monoclinic Cs2PtTe2S in No. 12 by r2SCAN+rVV10 → formation energy -0.88 eV/atom
monoclinic Li2Cr2O7 in No. 15 by r2SCAN+rVV10 → formation energy -2.00 eV/atom
hexagonal MgHfZr2N4 in No. 194 by r²SCAN → formation energy -1.77 eV/atom
orthorhombic LaNiAl in No. 62 by r²SCAN → formation energy -0.50 eV/atom
orthorhombic NaCoAl4 in No. 51 by r²SCAN → formation energy -0.15 eV/atom
monoclinic Na4CuCl5 in No. 12 by r²SCAN → formation energy -1.77 eV/atom
trigonal Zr4In2C3Bi2 in No. 164 by r2SCAN+rVV10 → formation energy -0.68 eV/atom
rhombohedral Ti2MoTe2S4 in No. 166 by r²SCAN → formation energy -1.09 eV/atom
cubic LuCo2Sn in No. 225 by r²SCAN → formation energy -0.29 eV/atom
orthorhombic BeSiN2 in No. 33 by HSE06 → formation energy -1.31 eV/atom
Ta3V10S25 in P-3m1 by r²SCAN → formation energy -1.12 eV/atom
hexagonal PrPtSb in No. 187 by r²SCAN → formation energy -1.25 eV/atom
monoclinic CaV2O4 in No. 14 by r2SCAN+U → formation energy -2.81 eV/atom
monoclinic Ho2Si2O7 in No. 14 by r²SCAN → formation energy -3.50 eV/atom
monoclinic MgAl2GeN4 in No. 4 by r²SCAN → formation energy -1.15 eV/atom
orthorhombic Nb2BC in No. 63 by r²SCAN → formation energy -0.73 eV/atom
triclinic CdIn32Sn8S31 in No. 1 by HSEsol → formation energy -0.55 eV/atom
trigonal PtHfS4 in No. 164 by r2SCAN+rVV10 → formation energy -1.13 eV/atom
rhombohedral CsTbS2 in No. 166 by r2SCAN+rVV10 → formation energy -2.17 eV/atom
VP2O7 in I212121 by r2SCAN+U → formation energy -2.43 eV/atom
tetragonal W23Sn3Bi3 in No. 99 by r2SCAN+rVV10 → formation energy 0.08 eV/atom
trigonal HfTa2Co2CuInSn2 in No. 156 by r²SCAN → formation energy -0.21 eV/atom
Sc4Ta3C7 in R-3m by PBEsol → formation energy -0.68 eV/atom
HgGaS2Cl in Pca21 by r2SCAN+rVV10 → formation energy -0.74 eV/atom
ScHf3C4 in P2/m by r²SCAN → formation energy -0.95 eV/atom
monoclinic NaPt8 in No. 12 by r²SCAN → formation energy -0.09 eV/atom
trigonal ordered Ge0.5Si0.5O2 in No. 152 by r²SCAN → formation energy -2.38 eV/atom
rhombohedral Ir2Pt3 in No. 166 by r²SCAN → formation energy 0.01 eV/atom
orthorhombic Mg5Sn12GeO30 in No. 38 by HSE06 → formation energy -1.83 eV/atom
β-TlB3O5 by r²SCAN → formation energy -2.34 eV/atom
monoclinic Ca2Be13N10 in No. 5 by r2SCANh → formation energy -1.17 eV/atom
tetragonal ordered Sn0.1Ge0.2Si0.7 in No. 119 by r²SCAN → formation energy 0.05 eV/atom